First-principles data

Task: estimate the HISS result for an O vacancy with added 2 F near the interface of orthorhombic Hf0.5Zr0.5O2(100) on amorphous SiO2 (in orthorhombic Hf<sub>0.5</sub>Zr<sub>0.5</sub>O<sub>2</sub>, 0.3 Å from interface 1) (remark: one site in one model; the same calculation in HSE06 missed its lab check).
Answer: defect charge transition energy (+1/0) above the valence band edge of orthorhombic Hf<sub>0.5</sub>Zr<sub>0.5</sub>O<sub>2</sub> 1.64 eV